[r2SCAN] CaAg5Ga2 [Immm]: heat of formation = -0.14 eV atom⁻¹
[r2SCAN+rVV10] LaYSb₂ (lanthanum yttrium antimonide) [No. 166]: average QTAIM atomic volume of La = 24.0 Å3, average QTAIM atomic volume of Y = 17.2 Å3, average QTAIM atomic volume of Sb = 43.6 Å3
[r2SCAN] PdSi₄P₄ [No. 1]: shortest Si–P distance = 2.22 angstrom, shortest Pd–Si distance = 2.35 angstrom
[r2SCAN] MgGaAlO₄ (magnesium gallium aluminum oxide) [No. 74]: m_h* along a = 0.76 m0, effective mass of holes in the c direction = 3.8 m0, b-axis hole mass m_h,b = 13 m0
[HSE06] NiSbF5 [P-1]: theoretical E_g^dir = 5.36 eV, theoretical band gap with SOC = 5.34 eV
[r2SCAN] intermetallic NiPtZn₂ [No. 59]: small-sphere absorption in water over the 400–700 nm range = 19 μm²/μm³, small-sphere absorption in water over the 700–1350 nm range = 5.9 μm²/μm³
[r2SCAN] ScRhSn2 [Cmcm]: C44 = 21.7 GPa, C55 = 69.0 GPa, C66 = 29.9 GPa
[HSE06] Cd₃In₂F₈ (cadmium indium fluoride) [No. 12]: theoretical VBM–CBM gap = 2.49 eV
[r2SCAN] intermetallic Ca₂In₉Sn [No. 123]: heat of formation = -0.24 eV atom⁻¹
[r2SCAN+rVV10] DyBiBr6 [C2]: shortest Dy–Br distance = 2.79 angstrom, shortest Bi–Br distance = 2.86 angstrom
[r2SCAN] CaYPd₅Ge₂ (calcium yttrium palladium germanide) [No. 123]: electric field gradient V_zz at Ge = 4.75 ×10²¹ V/m², EFG asymmetry parameter η at the Ge site = 0.00, absolute value of eQV_zz/h at the germanium nucleus = 22.5 MHz, highest Ge NQR frequency = 3.75 MHz
[r2SCAN+rVV10] SrCeCuTe3 [Cmcm]: electric field gradient V_zz at Sr = -2.81 ×10²¹ V/m², EFG asymmetry parameter η at the Sr site = 0.35, absolute value of eQV_zz/h at the strontium nucleus = 20.7 MHz, highest Sr NQR frequency = 3.42 MHz, electric field gradient V_zz at Cu = -0.93 ×10²¹ V/m², EFG asymmetry parameter η at the Cu site = 0.32